A Cl atom (bonded to Ga of the surface) of reacted SiHCl3 (split into Cl2HSi (on O and Zn) and Cl (on Ga)) on bare amorphous InGaZnO4 (coverage 0.86 per nm²) was studied in PBEsol ΔSCF on r2SCAN+rVV10 geometries (remark: its lab check passed, but had no case like this; one small patch, and a learned potential made the glass; other products may be lower), where its Cl 2p3/2 binding energy (referenced to the vacuum level of the adsorbate-free surface, calibrated to one measured line) equals 204.70 eV.
Within r2SCAN ΔSCF, an arsenic dopant on a silicon site adjacent to a carbon dopant on a silicon site (AsSi–CSi) in alpha-quartz SiO2 (P3221) (charge +1, atom: O with 1 As at 1.62 Å, 1.6 Å from the defect) (remark: such values missed their lab check) is found to have an O 1s binding energy shift with respect to the pristine bulk of -0.64 eV, an initial-state contribution to the O 1s core-level shift relative to the perfect crystal of 0.24 eV and a final-state term of the O 1s CLS (referenced to the defect-free bulk) of -0.88 eV.